Computed values

formula; case; theory; result
gas-phase formation of BCl₂NHC(CH₃)₃ and HCl from BCl₃ and (CH₃)₃CNH₂ by protonolysis; -; ωB97X-D3(BJ); "ΔS‡ (298 K, 1 bar, singlet path, vs. separated reactants) -166.7 J/(mol K); ΔZPVE from the separated reactants to the singlet TS -2.7 kJ mol⁻¹"
the gas-phase ligand exchange SiH2F2 + SiH4 → SiH3F + SiH3F; -; ωB97X-D3(BJ); "ΔS‡ (298 K, 1 bar, singlet path, vs. separated reactants) -135.3 J/(mol K); ΔZPVE from the separated reactants to the singlet TS 8.0 kJ mol⁻¹"
gas-phase protolysis Rh(EtCp)(chd) + PH3 → Rh(PH2)(chd) + EtCpH; EtCpH: 1-ethylcyclopentadiene, chd: 1,3-cyclohexadiene; ωB97X-D3(BJ); "ΔS‡ (298 K, 1 bar, singlet path, vs. separated reactants) -156.9 J/(mol K); ΔZPVE from the separated reactants to the singlet TS -3.0 kJ mol⁻¹"
gas-phase formation of Ta(CH₃)₃BrCl and HCl from Ta(CH₃)₃Cl₂ and HBr by protonolysis; -; ωB97X-D3(BJ); "ΔS‡ (298 K, 1 bar, singlet path, vs. separated reactants) -161.5 J/(mol K); ΔZPVE from the separated reactants to the singlet TS 4.2 kJ mol⁻¹"
the gas-phase abstraction SiCl(CH3)3 + Br → SiCl(CH2)(CH3)2 + HBr; -; ωB97X-D3(BJ); "activation entropy ΔS‡ at 298 K and 1 bar for the doublet pathway from isolated reactants -102.9 J/(mol K); zero-point energy correction to the activation enthalpy from separated reactants (doublet pathway) -16.0 kJ mol⁻¹"
gas-phase formation of Mo(OH)₂F₄ and HF from Mo(OH)F₅ and H₂O by protonolysis; -; ωB97X-D3(BJ); "ΔS‡ (298 K, 1 bar, singlet path, vs. separated reactants) -172.6 J/(mol K); ΔZPVE from the separated reactants to the singlet TS 6.9 kJ mol⁻¹"
gas-phase protolysis Cu(acac)2 + HN(CH3)2 → Cu(N(CH3)2)(acac) + Hacac; Hacac: acetylacetone (enol), acac: acetylacetonate; ωB97X-D3(BJ); "activation entropy ΔS‡ at 298 K and 1 bar for the doublet pathway from isolated reactants -143.6 J/(mol K); zero-point energy correction to the activation enthalpy from separated reactants (doublet pathway) -3.3 kJ mol⁻¹"